NiSi2 (space group Fm-3m), vacancy-mediated Si self-diffusion jump, 2.69 Å hop along (0, 0, 0.5) in fractional coordinates
functional: LAK + a wind-force scattering model
remark: the same calculation in r2SCAN missed its lab check; the real crystal may never be dilute in its defects; its sign is often wrong in transition metals
electron-wind coefficient K = Z*_wind ρ for current along the jump (negative for a push along the electron flow): -68 μΩ·cm

Cu (space group Fm-3m), hop of a single Ru impurity into an adjacent Cu vacancy, 2.53 Å hop along (0, 0.5, 0.5) in fractional coordinates
functional: PBEsol + a wind-force scattering model
remark: the same calculation in r2SCAN missed its lab check; not relaxed in its magnetic state
electron-wind coefficient K = Z*_wind ρ for current along the jump (negative for a push along the electron flow): -713 μΩ·cm

Rh (space group Fm-3m), hop of a single W impurity into an adjacent Rh vacancy, 2.69 Å hop along (0, 0.5, 0.5) in fractional coordinates
functional: RPBE + a wind-force scattering model
remark: the same calculation in r2SCAN missed its lab check; its sign is often wrong in transition metals
electron-wind coefficient K = Z*_wind ρ for current along the jump (negative for a push along the electron flow): 128 μΩ·cm

Ni2Si (space group Pnma), vacancy-mediated Ni self-diffusion jump, Ni(4c) → equivalent Ni(4c), d = 2.54 Å, jump vector (-0.5, 0, -0.09) in units of a, b, c, nearest neighbor Si at 2.32 Å
functional: PBEsol + a wind-force scattering model
remark: the same calculation in r2SCAN missed its lab check; its sign is often wrong in transition metals
electron-wind coefficient K = Z*_wind ρ for current along the jump (negative for a push along the electron flow): -168 μΩ·cm

Al2Ti (space group Cmmm), vacancy-mediated Ti self-diffusion jump, 3.99 Å hop, jump vector (0, 0, 1) in fractional coordinates, a < b
functional: r²SCAN + a wind-force scattering model
remark: this method missed its lab check; its sign is often wrong in transition metals
electron-wind coefficient K = Z*_wind ρ for current along the jump (negative for a push along the electron flow): -72 μΩ·cm

Ru (space group P63/mmc), jump of one solute Ta atom into a neighboring Ru vacancy, 2.7 Å jump with fractional vector 1, 1, 0
functional: r²SCAN + a wind-force scattering model
remark: this method missed its lab check; its sign is often wrong in transition metals
electron-wind coefficient K = Z*_wind ρ for current along the jump (negative for a push along the electron flow): 104 μΩ·cm

Zr2Si (space group I4/mcm), vacancy-mediated Zr self-diffusion jump, 3.53 Å hop along (0.18, -0.5, 0) in fractional coordinates
functional: PBEsol + a wind-force scattering model
remark: the same calculation in r2SCAN missed its lab check; not relaxed in its magnetic state; its sign is often wrong in transition metals
electron-wind coefficient K = Z*_wind ρ for current along the jump (negative for a push along the electron flow): -68 μΩ·cm

Au (space group Fm-3m), hop of a single In impurity into an adjacent Au vacancy, 2.92 Å hop along (0, 0.5, 0.5) in fractional coordinates
functional: RPBE + a wind-force scattering model
remark: the same calculation in r2SCAN missed its lab check
electron-wind coefficient K = Z*_wind ρ for current along the jump (negative for a push along the electron flow): -156 μΩ·cm